compound  symmetry  functional  result
monoclinic Ba-Mg-Ag compound BaMg₃Ag  P2₁/m, #11  DFT (r2SCAN)  resistivity–mean free path product along the worst axis 23.1 ×10⁻¹⁶ Ω m²
orthorhombic Sr(AsF₃)(AsF₆)₂  P2₁2₁2₁, #19  hybrid DFT (HSE06)  calculated bandgap 7.33 eV
tetragonal Sc-Hf-Al compound ScHfAl₆  P4/mmm, #123  DFT (r2SCAN)  modulus of the hafnium nuclear quadrupole coupling e²Qq/h 310 MHz; Hf NQR frequency ν_NQR (highest line) 66.5 MHz
orthorhombic barium indium iridium oxide (Ba₄InIrO₈)  Cmmm, #65  hybrid DFT (HSE06)  calculated bandgap 1.59 eV